Within DFT-r2SCAN, TiInSeS (R3m) (on the lattice of ZrInSeS) is found to have a resistivity times mean free path, ρλ (in the basal plane) of 13.80 10⁻¹⁶ Ω m² and a resistivity times mean free path, ρλ (along c) of 89.47 10⁻¹⁶ Ω m². Within DFT-r2SCAN, ScZr2Al (I-4m2) is found to have a resistivity times mean free path, ρλ (in the basal plane) of 33.69 10⁻¹⁶ Ω m² and a resistivity times mean free path, ρλ (along c) of 21.27 10⁻¹⁶ Ω m².